Relaxed structures from a DFT study of CH3CHOH adsorbed on Ru(0001) precovered with 1.9 chd per nm²

They can include metastable forms and reference structures, such as a clean host or a free molecule. Learned potentials proposed many of the starting structures, and made any amorphous part.

A slab (C20H29ORu100), relaxed in rev-vdW-DF2 with the first 50 atoms held:
150
Lattice="13.5531 0 0 -6.7765 11.7373 0 0 0 22.5" pbc="T T F"
Ru 0 1.565 6
Ru 2.711 1.565 6
Ru 5.421 1.565 6
Ru 8.132 1.565 6
Ru 10.842 1.565 6
Ru -1.355 3.912 6
Ru 1.355 3.912 6
Ru 4.066 3.912 6
Ru 6.777 3.912 6
Ru 9.487 3.912 6
Ru -2.711 6.26 6
Ru 0 6.26 6
Ru 2.711 6.26 6
Ru 5.421 6.26 6
Ru 8.132 6.26 6
Ru -4.066 8.607 6
Ru -1.355 8.607 6
Ru 1.355 8.607 6
Ru 4.066 8.607 6
Ru 6.776 8.607 6
Ru -5.421 10.955 6
Ru -2.711 10.955 6
Ru 0 10.955 6
Ru 2.711 10.955 6
Ru 5.421 10.955 6
Ru 1.355 0.782 8.138
Ru 4.066 0.782 8.138
Ru 6.777 0.782 8.138
Ru 9.487 0.782 8.138
Ru 12.198 0.782 8.138
Ru 0 3.13 8.138
Ru 2.711 3.13 8.138
Ru 5.421 3.13 8.138
Ru 8.132 3.13 8.138
Ru 10.843 3.13 8.138
Ru -1.355 5.477 8.138
Ru 1.355 5.477 8.138
Ru 4.066 5.477 8.138
Ru 6.777 5.477 8.138
Ru 9.487 5.477 8.138
Ru -2.711 7.825 8.138
Ru 0 7.825 8.138
Ru 2.711 7.825 8.138
Ru 5.421 7.825 8.138
Ru 8.132 7.825 8.138
Ru -4.066 10.172 8.138
Ru -1.355 10.172 8.138
Ru 1.355 10.172 8.138
Ru 4.066 10.172 8.138
Ru 6.777 10.172 8.138
Ru 0.006 1.565 10.268
Ru 2.707 1.569 10.268
Ru 5.419 1.566 10.272
Ru 8.127 1.562 10.282
Ru 10.843 1.565 10.291
Ru -1.367 3.919 10.267
Ru 1.362 3.909 10.267
Ru 4.063 3.91 10.265
Ru 6.777 3.916 10.261
Ru 9.48 3.912 10.257
Ru -2.712 6.25 10.273
Ru 0.001 6.263 10.29
Ru 2.715 6.259 10.268
Ru 5.425 6.268 10.281
Ru 8.136 6.263 10.285
Ru -4.067 8.61 10.257
Ru -1.354 8.617 10.291
Ru 1.356 8.613 10.264
Ru 4.064 8.614 10.259
Ru 6.779 8.609 10.272
Ru 5.426 10.948 10.277
Ru -5.424 10.96 10.266
Ru -2.72 10.955 10.266
Ru 0.006 10.959 10.266
Ru 2.712 10.951 10.267
Ru 4.072 0.838 12.314
Ru 9.496 0.775 12.335
Ru 12.196 0.773 12.336
Ru -0.009 3.1 12.307
Ru 5.434 3.161 12.319
Ru 8.105 3.153 12.318
Ru 1.383 5.48 12.35
Ru 4.115 5.5 12.314
Ru 6.75 5.492 12.326
Ru -2.695 7.821 12.337
Ru 0.023 7.81 12.324
Ru 2.741 7.828 12.322
Ru 5.398 7.804 12.328
Ru 8.103 7.811 12.318
Ru 4.04 10.146 12.322
Ru 1.398 0.794 12.388
Ru 6.79 0.82 12.403
Ru 2.726 3.186 12.415
Ru 10.838 3.159 12.378
Ru -1.336 5.446 12.356
Ru 9.465 5.508 12.406
Ru 1.355 10.112 12.382
Ru -4.077 10.202 12.368
Ru -1.317 10.174 12.371
Ru 6.737 10.156 12.39
H -2.725 7.614 14.341
H 12.375 0.458 14.388
H 9.192 0.66 14.388
C -1.387 4.839 14.447
C -4.551 10.623 14.448
C 1.863 0.336 14.484
C 2.452 3.767 14.46
C 11.057 3.845 14.453
C 9.728 4.418 14.504
O 1.819 5.117 14.52
C 7.865 9.725 14.463
C 0.722 9.842 14.46
C -0.703 10.29 14.456
C -0.884 11.725 14.491
C 6.998 0.901 14.58
H 2.541 5.783 14.604
C 9.507 5.835 14.575
C 6.512 10.191 14.566
H 4.89 0.373 14.723
H 8.887 3.753 14.747
H -0.424 4.365 14.698
H 8.053 8.656 14.66
H 0.795 8.769 14.715
H 2.734 0.952 14.761
H 1.645 3.114 14.823
H 5.78 9.422 14.839
H 6.723 1.917 14.885
H 8.496 6.121 14.887
H 11.201 2.889 14.98
H -1.445 9.691 15.005
H -3.662 10.285 15.004
C 8.341 0.421 15.104
H 4.426 4.421 15.107
C -2.943 6.757 15.065
C 6.222 11.576 15.109
H -0.783 6.726 15.348
C 3.623 3.733 15.422
C -1.636 6.029 15.376
H 2.634 10.29 15.407
C 1.597 10.662 15.414
C 0.709 0.619 15.453
H 0.478 1.695 15.507
H 4.058 2.721 15.451
H 8.616 1.008 16.001
H -3.298 7.311 15.955
H 5.555 11.498 15.988
H 3.304 4 16.448
H -1.702 5.642 16.415
H 1.205 10.515 16.443
H 1.04 0.314 16.468

A slab (C20H29ORu100), relaxed in rev-vdW-DF2 with the first 50 atoms held:
150
Lattice="13.5531 0 0 -6.7765 11.7373 0 0 0 22.5" pbc="T T F"
Ru 0 1.565 6
Ru 2.711 1.565 6
Ru 5.421 1.565 6
Ru 8.132 1.565 6
Ru 10.842 1.565 6
Ru -1.355 3.912 6
Ru 1.355 3.912 6
Ru 4.066 3.912 6
Ru 6.777 3.912 6
Ru 9.487 3.912 6
Ru -2.711 6.26 6
Ru 0 6.26 6
Ru 2.711 6.26 6
Ru 5.421 6.26 6
Ru 8.132 6.26 6
Ru -4.066 8.607 6
Ru -1.355 8.607 6
Ru 1.355 8.607 6
Ru 4.066 8.607 6
Ru 6.776 8.607 6
Ru -5.421 10.955 6
Ru -2.711 10.955 6
Ru 0 10.955 6
Ru 2.711 10.955 6
Ru 5.421 10.955 6
Ru 1.355 0.782 8.138
Ru 4.066 0.782 8.138
Ru 6.777 0.782 8.138
Ru 9.487 0.782 8.138
Ru 12.198 0.782 8.138
Ru 0 3.13 8.138
Ru 2.711 3.13 8.138
Ru 5.421 3.13 8.138
Ru 8.132 3.13 8.138
Ru 10.843 3.13 8.138
Ru -1.355 5.477 8.138
Ru 1.355 5.477 8.138
Ru 4.066 5.477 8.138
Ru 6.777 5.477 8.138
Ru 9.487 5.477 8.138
Ru -2.711 7.825 8.138
Ru 0 7.825 8.138
Ru 2.711 7.825 8.138
Ru 5.421 7.825 8.138
Ru 8.132 7.825 8.138
Ru -4.066 10.172 8.138
Ru -1.355 10.172 8.138
Ru 1.355 10.172 8.138
Ru 4.066 10.172 8.138
Ru 6.777 10.172 8.138
Ru 9.482 3.925 10.25
Ru -1.356 8.617 10.249
Ru 2.711 10.946 10.249
Ru -5.423 10.955 10.245
Ru 5.415 10.952 10.248
Ru 0.003 1.56 10.266
Ru 2.7 1.567 10.259
Ru 5.413 1.564 10.285
Ru 8.143 1.552 10.273
Ru 10.838 1.55 10.275
Ru -1.348 3.926 10.291
Ru 1.354 3.91 10.278
Ru 4.068 3.899 10.27
Ru 6.776 3.917 10.293
Ru -2.696 6.247 10.287
Ru 0.011 6.269 10.266
Ru 2.708 6.262 10.283
Ru 5.432 6.266 10.284
Ru 8.132 6.261 10.264
Ru -4.067 8.604 10.284
Ru 1.349 8.601 10.283
Ru 4.069 8.596 10.29
Ru 6.778 8.602 10.257
Ru 0.003 10.949 10.258
Ru -2.712 10.974 10.289
Ru 6.767 0.75 12.32
Ru 12.192 0.753 12.319
Ru -0.022 3.077 12.306
Ru 2.724 3.146 12.338
Ru 5.458 3.122 12.309
Ru 8.145 3.091 12.343
Ru 10.863 3.12 12.329
Ru 4.036 5.48 12.324
Ru 9.491 5.484 12.314
Ru -2.727 7.82 12.319
Ru 8.124 7.822 12.335
Ru 2.715 7.87 12.328
Ru -4.079 10.158 12.313
Ru -1.325 10.189 12.316
Ru 1.377 10.202 12.328
Ru 4.048 10.2 12.33
Ru 6.747 10.21 12.298
Ru 9.462 0.816 12.418
Ru -1.337 5.449 12.428
Ru 1.375 5.427 12.357
Ru 5.422 7.857 12.429
Ru 1.304 0.753 12.49
Ru 4.093 0.809 12.452
Ru 6.743 5.435 12.47
Ru 0.005 7.886 12.476
C 9.194 1.922 14.23
H 8.44 2.807 14.243
H 3.829 5.363 14.245
H -4.008 9.954 14.241
C 3.11 1.814 14.332
C 0.077 5.861 14.305
H -2.93 7.869 14.259
H 0.941 5.152 14.424
C 6.851 7.408 14.368
C 1.722 1.391 14.523
O 10.445 2.655 14.542
H 3.315 2.9 14.475
C 7.136 5.992 14.534
C 0.371 7.275 14.516
H 7.702 8.11 14.513
C 4.185 0.89 14.622
H 11.147 1.961 14.586
C 6.051 5.058 14.578
C -1.242 5.347 14.595
C 5.513 7.909 14.603
C -0.712 8.205 14.591
C -5.362 11.734 14.601
H 8.142 5.697 14.85
H 5.139 1.345 14.913
H 1.006 2.136 14.881
H 6.306 4.049 14.919
H -1.294 4.289 14.873
H 1.371 7.555 14.86
H 5.453 8.967 14.886
H -0.452 9.209 14.94
C 4.673 5.539 14.998
C -2.087 7.711 15.013
C -4.274 10.755 15.01
H -6.364 11.484 14.964
H 7.763 0.683 15.269
C 8.774 1.087 15.434
H -3.156 5.869 15.441
C -2.119 6.243 15.442
C 4.626 7.004 15.432
H 3.585 7.37 15.416
H -2.15 10.69 15.459
C -2.972 11.423 15.456
H 9.451 0.23 15.567
H 4.311 4.891 15.819
H -2.451 8.349 15.84
H -4.667 10.112 15.821
H 8.778 1.698 16.356
H 3.676 0.023 16.506
H -1.762 6.181 16.491
H 4.968 7.063 16.486

A slab (C20H29ORu100), relaxed in rev-vdW-DF2 with the first 50 atoms held:
150
Lattice="13.5531 0 0 -6.7765 11.7373 0 0 0 22.5" pbc="T T F"
Ru 0 1.565 6
Ru 2.711 1.565 6
Ru 5.421 1.565 6
Ru 8.132 1.565 6
Ru 10.842 1.565 6
Ru -1.355 3.912 6
Ru 1.355 3.912 6
Ru 4.066 3.912 6
Ru 6.777 3.912 6
Ru 9.487 3.912 6
Ru -2.711 6.26 6
Ru 0 6.26 6
Ru 2.711 6.26 6
Ru 5.421 6.26 6
Ru 8.132 6.26 6
Ru -4.066 8.607 6
Ru -1.355 8.607 6
Ru 1.355 8.607 6
Ru 4.066 8.607 6
Ru 6.776 8.607 6
Ru -5.421 10.955 6
Ru -2.711 10.955 6
Ru 0 10.955 6
Ru 2.711 10.955 6
Ru 5.421 10.955 6
Ru 1.355 0.782 8.138
Ru 4.066 0.782 8.138
Ru 6.777 0.782 8.138
Ru 9.487 0.782 8.138
Ru 12.198 0.782 8.138
Ru 0 3.13 8.138
Ru 2.711 3.13 8.138
Ru 5.421 3.13 8.138
Ru 8.132 3.13 8.138
Ru 10.843 3.13 8.138
Ru -1.355 5.477 8.138
Ru 1.355 5.477 8.138
Ru 4.066 5.477 8.138
Ru 6.777 5.477 8.138
Ru 9.487 5.477 8.138
Ru -2.711 7.825 8.138
Ru 0 7.825 8.138
Ru 2.711 7.825 8.138
Ru 5.421 7.825 8.138
Ru 8.132 7.825 8.138
Ru -4.066 10.172 8.138
Ru -1.355 10.172 8.138
Ru 1.355 10.172 8.138
Ru 4.066 10.172 8.138
Ru 6.777 10.172 8.138
Ru 0.001 1.561 10.249
Ru 2.697 1.564 10.258
Ru 5.43 1.579 10.273
Ru 8.131 1.57 10.257
Ru 10.841 1.584 10.288
Ru -1.348 3.913 10.27
Ru 1.339 3.901 10.3
Ru 4.077 3.909 10.275
Ru 6.777 3.918 10.251
Ru 9.494 3.904 10.291
Ru -2.707 6.258 10.259
Ru -0.003 6.269 10.28
Ru 2.71 6.258 10.271
Ru 5.422 6.26 10.255
Ru 8.128 6.258 10.27
Ru -4.077 8.614 10.267
Ru -1.365 8.612 10.262
Ru 1.361 8.612 10.264
Ru 4.062 8.603 10.263
Ru 6.779 8.604 10.274
Ru 5.418 10.945 10.295
Ru -5.417 10.962 10.265
Ru -2.721 10.954 10.295
Ru -0.001 10.957 10.274
Ru 2.708 10.955 10.281
Ru 1.359 0.764 12.316
Ru 4.095 0.791 12.344
Ru 6.815 0.797 12.321
Ru 9.466 0.807 12.32
Ru 12.204 0.761 12.328
Ru 2.719 3.145 12.331
Ru 8.101 3.134 12.334
Ru 6.735 5.435 12.326
Ru -1.384 5.5 12.345
Ru 1.386 5.463 12.313
Ru 4.098 5.493 12.323
Ru 9.429 5.469 12.308
Ru 5.395 7.799 12.321
Ru -1.344 10.209 12.313
Ru 4.072 10.159 12.335
Ru 6.774 10.162 12.332
Ru 5.401 3.084 12.428
Ru 0.03 7.814 12.363
Ru 2.705 7.757 12.38
Ru 8.087 7.801 12.397
Ru -2.729 7.852 12.363
Ru -4.032 10.183 12.385
Ru 1.373 10.203 12.409
Ru 0.023 3.107 12.459
Ru 10.809 3.165 12.451
H 12.2 0.487 14.228
C 4.559 2.296 14.239
H 4.182 1.203 14.261
C -1.753 4.132 14.347
C 2.042 7.46 14.447
C 0.624 7.929 14.447
C -3.207 8.278 14.442
H 6.974 9.942 14.379
H 3.776 9.985 14.412
O 3.284 3.005 14.538
C -0.358 3.714 14.507
H -1.965 5.215 14.501
C 9.18 7.412 14.476
C 0.469 9.369 14.489
C -3.527 9.738 14.465
C -0.039 2.319 14.562
C 10.737 3.191 14.625
H 3.534 3.952 14.64
C 7.845 7.919 14.581
C 1.59 10.26 14.589
H 9.335 6.341 14.687
H 2.095 6.382 14.695
H -0.527 9.772 14.722
H -2.638 10.336 14.733
H 0.972 2.081 14.908
H 9.775 3.626 14.921
H 0.361 4.455 14.869
H 7.087 7.179 14.86
H 1.334 11.281 14.897
C 12.441 1.324 14.974
H -0.125 7.346 15.005
H -2.331 7.924 15.009
C 7.596 9.322 15.101
C 2.921 9.754 15.12
H 6.343 1.71 15.303
H 10.313 1.216 15.384
C 11.124 1.963 15.421
C 5.482 2.38 15.449
H 3.96 7.866 15.405
C 2.928 8.253 15.415
C -4.673 10.084 15.421
H -4.861 11.171 15.424
H 5.875 3.401 15.569
H 12.849 0.694 15.788
H 6.937 9.272 15.989
H 3.194 10.324 16.028
H 4.945 2.089 16.372
H 2.53 8.101 16.441
H -4.354 9.807 16.448
H 11.23 2.267 16.483

A slab (C20H29ORu100), relaxed in rev-vdW-DF2 with the first 50 atoms held:
150
Lattice="13.5531 0 0 -6.7765 11.7373 0 0 0 22.5" pbc="T T F"
Ru 0 1.565 6
Ru 2.711 1.565 6
Ru 5.421 1.565 6
Ru 8.132 1.565 6
Ru 10.842 1.565 6
Ru -1.355 3.912 6
Ru 1.355 3.912 6
Ru 4.066 3.912 6
Ru 6.777 3.912 6
Ru 9.487 3.912 6
Ru -2.711 6.26 6
Ru 0 6.26 6
Ru 2.711 6.26 6
Ru 5.421 6.26 6
Ru 8.132 6.26 6
Ru -4.066 8.607 6
Ru -1.355 8.607 6
Ru 1.355 8.607 6
Ru 4.066 8.607 6
Ru 6.776 8.607 6
Ru -5.421 10.955 6
Ru -2.711 10.955 6
Ru 0 10.955 6
Ru 2.711 10.955 6
Ru 5.421 10.955 6
Ru 1.355 0.782 8.138
Ru 4.066 0.782 8.138
Ru 6.777 0.782 8.138
Ru 9.487 0.782 8.138
Ru 12.198 0.782 8.138
Ru 0 3.13 8.138
Ru 2.711 3.13 8.138
Ru 5.421 3.13 8.138
Ru 8.132 3.13 8.138
Ru 10.843 3.13 8.138
Ru -1.355 5.477 8.138
Ru 1.355 5.477 8.138
Ru 4.066 5.477 8.138
Ru 6.777 5.477 8.138
Ru 9.487 5.477 8.138
Ru -2.711 7.825 8.138
Ru 0 7.825 8.138
Ru 2.711 7.825 8.138
Ru 5.421 7.825 8.138
Ru 8.132 7.825 8.138
Ru -4.066 10.172 8.138
Ru -1.355 10.172 8.138
Ru 1.355 10.172 8.138
Ru 4.066 10.172 8.138
Ru 6.777 10.172 8.138
Ru 4.081 3.913 10.248
Ru -4.067 8.605 10.248
Ru 4.067 8.599 10.247
Ru 0.009 1.575 10.284
Ru 2.711 1.568 10.282
Ru 5.423 1.568 10.267
Ru 8.136 1.574 10.296
Ru 10.843 1.577 10.264
Ru -1.351 3.907 10.269
Ru 1.353 3.916 10.266
Ru 6.795 3.909 10.284
Ru 9.497 3.918 10.261
Ru -2.717 6.251 10.297
Ru 0.007 6.264 10.281
Ru 2.714 6.254 10.272
Ru 5.414 6.261 10.285
Ru 8.121 6.267 10.256
Ru -1.358 8.628 10.286
Ru 1.361 8.602 10.254
Ru 6.775 8.613 10.262
Ru -5.415 10.945 10.28
Ru -0.007 10.947 10.277
Ru 2.724 10.94 10.273
Ru 5.419 10.938 10.276
Ru -2.723 10.957 10.266
Ru 1.331 0.747 12.312
Ru 9.476 0.718 12.328
Ru 6.803 0.788 12.307
Ru 12.217 0.773 12.328
Ru 5.41 3.107 12.313
Ru 10.851 3.116 12.339
Ru -1.336 5.486 12.323
Ru 4.081 5.497 12.324
Ru 6.757 5.504 12.348
Ru -2.695 7.816 12.323
Ru 0.017 7.848 12.317
Ru 8.098 7.847 12.314
Ru 2.725 7.86 12.324
Ru 5.397 7.856 12.329
Ru 1.348 10.136 12.318
Ru 6.775 10.138 12.327
Ru 4.112 0.821 12.353
Ru 0.022 3.092 12.38
Ru 2.702 3.122 12.366
Ru 8.143 3.08 12.447
Ru 1.358 5.518 12.396
Ru 9.484 5.491 12.432
Ru -1.318 10.209 12.447
Ru 4.056 10.201 12.425
Ru -4.114 10.142 12.505
H 6.195 5.434 14.129
C 3.804 11.301 14.241
H 9.784 0.399 14.252
H -2.635 7.615 14.258
C -2.285 11.227 14.329
C 2.108 3.26 14.443
C 9.343 3.475 14.377
H -0.974 5.368 14.387
O 11.8 0.363 14.531
H 4.702 0.579 14.462
C 0.681 2.819 14.453
C 2.296 4.696 14.473
C 9.582 4.912 14.511
C 8.461 5.807 14.477
C -3.67 10.804 14.529
H 10.212 2.81 14.557
C 8.018 2.948 14.611
C 1.198 5.613 14.581
C -3.971 9.41 14.62
C -1.203 10.308 14.612
H 5.752 11.442 14.632
H 0.605 1.744 14.704
H 3.308 5.081 14.682
H 8.656 6.827 14.815
H 7.964 1.898 14.92
C 7.084 5.303 14.868
H 1.477 6.631 14.874
H -0.249 10.769 14.893
H -4.383 11.55 14.892
H 2.854 2.666 14.992
H 10.524 5.239 14.958
C -2.877 8.432 15.021
H -4.97 9.163 14.992
C -0.139 5.133 15.116
H 6.025 3.454 15.268
C 7.053 3.851 15.349
H 2.458 9.997 15.31
C -0.17 3.637 15.429
H -0.743 8.351 15.394
C -1.56 9.091 15.435
H -1.207 3.264 15.455
C 3.45 10.45 15.454
H 6.694 5.98 15.65
H 4.171 9.628 15.575
H -3.249 7.806 15.853
H -0.414 5.724 16.011
H 0.248 3.491 16.448
H 7.318 3.835 16.427
H 3.442 11.064 16.374
H -1.651 9.408 16.495
